DFT results

## monoclinic ZrO2, substitutional N on the O site paired with substitutional Y on the Zr site (N_{O}–Y_{Zr}), charge +1, spin 1/2, on the O site with 3 Zr at a mean 2.09 Å, about C1 symmetry, nucleus: Zr with 7 O at 2.04 to 2.30 Å, 3.14 Å from the atom with the most spin
PBEsol on HSE06 geometries results
remark: the isotropic part is numerically unsure by about 3 MHz; the isotropic part lacks core polarization
isotropic component of the ⁹¹Zr hyperfine tensor: -18.4 MHz